DFT results

Formula; Case; Functional; Remark; Log10 of the net rate per site in s⁻¹, ignoring competing reactions (150 °C); Log10 of the net rate per site in s⁻¹, ignoring competing reactions (250 °C); Log10 of the net rate per site in s⁻¹, ignoring competing reactions (350 °C); Log10 of the net rate per site in s⁻¹, ignoring competing reactions (450 °C)
amorphous HfO2 with 6.7 OH per nm²; reaction O-H* + SiCl4 → O-SiCl3* + HCl, 1.19 nm² cell, gas at 10 Pa; transition-state theory on optB88-vdW//r2SCAN+rVV10; "r2SCAN+rVV10 missed its lab check on sticking probabilities; a lower path may exist; an adduct forms first, over the path's highest saddle; one patch of a glass that a learned potential made; the saddle may be that of another motion"; 1.4; 1.3; 1.2; 1.2
(111)-oriented TiN terminated by a full monolayer of NH instead of the next plane of nitrogen; reaction N-H* + HfCp(NMe2)3 → N-Hf(NMe2)3* + CpH (HfCp(NMe2)3 = (cyclopentadienyl)tris(dimethylamido)hafnium), 0.93 nm² cell, gas at 10 Pa; transition-state theory on optB88-vdW//r2SCAN+rVV10; "r2SCAN+rVV10 missed its lab check on sticking probabilities; crowded by its periodic images; with estimated vibrations"; -18.7; -16.1; -14.4; -13.2